First-principles data

## CaNi4Sb2 (P42/mnm, tetragonal)
MACE-MPA-0 (machine-learned potential) results
volume: 16.4 Å³/atom

## La5Ru2Ga (Fmmm, orthorhombic), lutetium dopant on a lanthanum site (site 1 of 3), site fraction 1/20
rev-vdW-DF2 results
remark: doubtful: it includes the strain energy of another functional's geometry
substitution energy E_sub: -0.39 eV

## Al4P2AsSb (Amm2), neutral Al vacancy (next to 2 P and 2 Sb), 32-atom cell
hybrid DFT (HSE06) results
calculated maximum bandgap in the neighbourhood of the Fermi energy: 0.311 eV
calculated energy gap between occupied and unoccupied states: 0.000 eV

## Zr2PtPdGa2 (P-6m2), (11-20) surface, 11.2 Å film
DFT-LDA results
density of states within about 0.2 eV of the Fermi energy: 0.715 states/eV per atom

## Sr3Si2As4 (C2/c, monoclinic), (001) surface, 9.3 Å slab
DFT-LDA results
remark: doubtful: it includes the strain energy of another functional's geometry
specific surface energy: 0.57 J m-2

## Sn5Ge3Si4 (P3m1), neutral Si vacancy (site 1 of 4), 36-atom cell
DFT (r2SCAN) results
remark: doubtful: a label or description may not fit the structure that was computed
mean radial shift ⟨Δr⟩ of the defect's first neighbours (negative if inward): -0.480 Å

## Cu4CoSn2S7 (C2, monoclinic)
DFT (r2SCAN) results
remark: not the ground state; doubtful: the gap is so narrow that the bands may be inverted
me*: 0.07 m_0

## CaLaPt4Sn2 (P-6m2), Pb substituting for Sn, 1 in 8
MACE-MPA-0 (machine-learned potential) results
substitution energy E_sub: 0.90 eV

## BaLa8Ir4 (C2/m), (110) surface, 4.1 Å film
DFT (PBEsol) results
E_vac − EF: 2.66 eV

## Sr3NBi (P63/mmc, hexagonal), (11-20) surface, 10.9 Å slab
DFT (r2SCAN) results
E_vac − EF: 2.41 eV

## A15 V3Sn
AM05 results
density of states within about 0.4 eV of the Fermi energy: 1.392 states/eV per atom

## Ba4Mn3NiAs4N2 (P1)
MACE-MPA-0 (machine-learned potential) results
volume: 21.7 Å³/atom

## MgGa5 (C2/m), (110) surface, 7.3 Å film
DFT-LDA results
E_vac − EF: 4.11 eV

## MnGeTe3 (R-3, rhombohedral)
DFT-LDA results
net magnetic moment μ: 0.70 μB/atom

## NiPS (P21/c, monoclinic), (001) surface, 10.9 Å slab
HISS results
calculated energy band gap: 0.00 eV

## CoPtNi2 (P4mm, tetragonal), (110) surface, 5.5 Å slab
DFT (PBEsol) results
density of states within about 0.2 eV of the Fermi energy: 1.491 states/eV per atom
spin polarization near the Fermi level: -67.67 %
maximum atom-resolved spin moment: 1.989 Bohr magnetons

## Mg2GaGe (P21/m, monoclinic)
DFT (r2SCAN) results
formation enthalpy: -0.18 eV atom⁻¹

## Co2RhNiAgAl5 (Amm2)
MACE-MPA-0 (machine-learned potential) results
Debye temperature (elastic): 423.8 K

## Ru2Pt3 (R-3m, rhombohedral), (10-11) surface, 7.0 Å slab
v2-sregTM results
density of states within about 0.2 eV of the Fermi energy: 1.262 states/eV per atom

## W6As11Br (Cm, monoclinic)
r2SCAN+rVV10 results
density of states within about 0.4 eV of the Fermi energy: 0.450 states/eV per atom

## Mn2Co4PdPtNi8 (I-42m, tetragonal)
DFT (r2SCAN) results
remark: doubtful: it includes the strain energy of another functional's geometry
enthalpy of mixing ΔH_mix from the P-4m2 end members MnCo2PdNi4 and MnCo2PtNi4: -2.250 meV per atom

## MgHfPt2Bi2 (I-42d, tetragonal), (110) surface, 4.6 Å slab
DFT (r2SCAN) results
E_vac − E_CBM: 3.82 eV

## IrGaGe2 (Cmcm, orthorhombic), (010) surface, 12.8 Å slab
hybrid DFT (HSE06) results
remark: doubtful: it includes the strain energy of another functional's geometry
specific surface energy: 0.95 J m-2

## YPd4Sb2 (P42/mnm, tetragonal), (001) surface, 10.8 Å slab
DFT (r2SCAN) results
E_vac − EF: 4.48 eV

## Hf3ZrS2Se6, neutral hafnium vacancy (site 3 of 3) in a sheet, 36-site supercell
DFT (r2SCAN) results
height difference Δz between the highest and lowest atoms: 3.356 Å
mean radial shift ⟨Δr⟩ of the defect's first neighbours (negative if inward): -0.327 Å
maximum host-atom displacement: 2.177 Å

## Li3ClI2 (Imm2, orthorhombic)
DFT (PBEsol) results
mh* (harmonic average over directions): 1.050 m_0
Hill shear modulus: 5.90 GPa
VRH-averaged elastic modulus E: 16.00 GPa
νH: 0.356
polycrystalline P-wave velocity: 2.904 km/s

## RbSbO2 (C2/c, monoclinic)
BEEF-vdW results
calculated energy band gap: 2.44 eV

## Ti2TaRuAl4 (Pmm2, orthorhombic), neutral aluminum vacancy (site 2 of 4), 32-site supercell
DFT (r2SCAN) results
density of states within about 0.4 eV of the Fermi energy: 0.701 states/eV per atom

## WC-type RuB, tungsten dopant on a ruthenium site, site fraction 1/18
HISS results
density of states within about 0.4 eV of the Fermi energy: 0.180 states/eV per atom

## VSe2 (P63/mmc, hexagonal)
rVV10 results
density of states within about 0.4 eV of the Fermi energy: 0.567 states/eV per atom
spin polarization near the Fermi level: -2.52 %
maximum atom-resolved spin moment: 0.908 Bohr magnetons

## Co4Ag4Cu3Ru (Cm, monoclinic)
DFT (r2SCAN) results
density: 9.651 g/cc
mean distance to the closest neighbouring atom: 2.514 Å
lattice parameter a: 9.009 Å
cell length b: 5.475 Å
lattice constant c: 7.618 Å
β (conventional cell): 118.6 deg

## BaAuSn (P-6m2)
DFT (r2SCAN) results
remark: doubtful: it relaxed to a cell whose proportions differ from the given one's by over 8%
volume: 31.6 Å³/atom